Within r2SCAN molecular dynamics, the recoil ejection of SiH3 from the surface of Si(110), with one H on each top Si atom, then modified (added H: 4.8 per nm²) (1.25 nm² cell, 0 K, one simulation of a 4.104 eV kick along the outward normal to the whole SiH3 unit, which is anchored by 1 Si-Si bond and whose Si sits 0.97 Å below the top atom) is found to have a kinetic energy of SiH3 along the surface normal at t = 11.73 fs of 3.39 eV, a kinetic energy of SiH3 along the surface normal at t = 21.92 fs of 2.54 eV, a kinetic energy of SiH3 along the surface normal at t = 37.24 fs of 1.56 eV, a kinetic energy of SiH3 along the surface normal at t = 55.31 fs of 0.83 eV and a kinetic energy of SiH3 along the surface normal at t = 79.51 fs of 0.44 eV.